Task: estimate the r2SCAN+D3(BJ)-ATM result for AsInO4 (C222_1, No. 20).
Answer: highest zone-center phonon frequency of the computed cell 893.4 cm⁻¹

Task: estimate the PET-OMAD-S (machine-learned potential) result for Sc2SnTe (C2/m, No. 12).
Answer: highest zone-center phonon frequency of the computed cell 232.7 cm⁻¹

Q: What does r²SCAN give for Mg3HgZn2S2Se4 (P1)?
A: The highest zone-center phonon frequency of the computed cell is 342.0 cm⁻¹ and the mixing energy relative to Mg2ZnSSe2 and Hg2ZnSSe2 in the Imm2 structure is 1.159 meV per atom.

Task: estimate the SOGGA result for CoPtSi4 (P4/mmm, No. 123).
Answer: highest zone-center phonon frequency of the computed cell 452.1 cm⁻¹

Q: What does r²SCAN give for BaNb2F6 (P-31m)?
A: The highest zone-center phonon frequency of the computed cell is 513.2 cm⁻¹.

Task: estimate the r²SCAN result for HgMn3Te4 (P1, No. 1) (uniaxial [010] strain of +3%).
Answer: highest zone-center phonon frequency of the computed cell 186.5 cm⁻¹, max. atomic spin moment ms 4.513 Bohr magnetons, elastic strain energy 4.556 meV per atom and σ_uniaxial (tensile > 0) 1.531 GPa

Q: What does HSE06 give for SrYAuSe3 (Cmcm)?
A: The highest zone-center phonon frequency of the computed cell is 192.0 cm⁻¹.

Task: estimate the r²SCAN result for Ca3SrTe4 (Cmmm, No. 65).
Answer: highest zone-center phonon frequency of the computed cell 209.7 cm⁻¹

Task: estimate the r²SCAN result for C6InLu3N12 (R3, No. 146).
Answer: highest zone-center phonon frequency of the computed cell 2270 cm⁻¹ and mixing energy relative to Lu2C3N6 and In2C3N6 in the R-3c structure 4.700 meV per atom

Q: What does HSE06 give for GeO2Sn (P2_1, No. 4)?
A: The highest zone-center phonon frequency of the computed cell is 514.8 cm⁻¹ and the mixing energy relative to SnO and GeO in the P213 structure is -8.221 meV per atom.

Q: What does PBEsol give for AsGa4P3 (Amm2, No. 38)?
A: The highest zone-center phonon frequency of the computed cell is 385.1 cm⁻¹ and the mixing energy relative to GaAs and GaP in the P42/mnm structure is 5.691 meV per atom.

Q: What does HSE06+D3 give for Al2SeSCl2 (Pm)?
A: The highest zone-center phonon frequency of the computed cell is 583.3 cm⁻¹ and the mixing energy relative to AlSCl and AlSeCl in the P3m1 structure is 2.573 meV per atom.

Task: estimate the r²SCAN result for rocksalt CaSe (Fm-3m, No. 225).
Answer: highest zone-center phonon frequency of the computed cell 199.1 cm⁻¹

Task: estimate the optB88-vdW result for AsClTe (C2/m, No. 12).
Answer: highest zone-center phonon frequency of the computed cell 230.1 cm⁻¹

Task: estimate the MACE-MPA-0 (machine-learned potential) result for Ag4AuCu (C2/m, No. 12).
Answer: highest zone-center phonon frequency of the computed cell 163.4 cm⁻¹

Task: estimate the HSE06 result for Li3SSbSe3 (Cm, No. 8).
Answer: highest zone-center phonon frequency of the computed cell 370.2 cm⁻¹ and mixing energy relative to Li3SbS4 and Li3SbSe4 in the I-42m structure 1.294 meV per atom

Task: estimate the PBEsol result for Cl4MgNa2 (Cmmm, No. 65).
Answer: highest zone-center phonon frequency of the computed cell 305.1 cm⁻¹

Task: estimate the HSE06 result for Cl3I3In2KY (P1, No. 1).
Answer: highest zone-center phonon frequency of the computed cell 247.2 cm⁻¹

Task: estimate the PBEsol result for AsAuCa (Cmcm, No. 63).
Answer: highest zone-center phonon frequency of the computed cell 217.9 cm⁻¹

Q: What does r²SCAN give for Cd2HgIn3Sb3S3 (Cm)?
A: The highest zone-center phonon frequency of the computed cell is 280.1 cm⁻¹ and the mixing energy relative to CdInSbS and HgInSbS in the R3m structure is -2.123 meV per atom.

Q: What does PET-OMat-S (machine-learned potential) give for Br3ClCsLi2Rb (Amm2, No. 38)?
A: The highest zone-center phonon frequency of the computed cell is 329.6 cm⁻¹ and the mixing energy relative to CsRbLi2Br4 and CsRbLi2Cl4 in the Amm2 structure is 8.564 meV per atom.

Q: What does rVV10 give for Hf2S5SeTi (Cm, No. 8)?
A: The highest zone-center phonon frequency of the computed cell is 327.4 cm⁻¹.

Q: What does PET-OMat-S+D3(BJ) (machine-learned potential) give for CdHgS2 (C2, No. 5)?
A: The highest zone-center phonon frequency of the computed cell is 319.5 cm⁻¹ and the mixing energy relative to HgS and CdS in the P3221 structure is 14.40 meV per atom.

Q: What does HSE06+D3(BJ) give for In2O2ClBr (Pmm2)?
A: The highest zone-center phonon frequency of the computed cell is 651.2 cm⁻¹.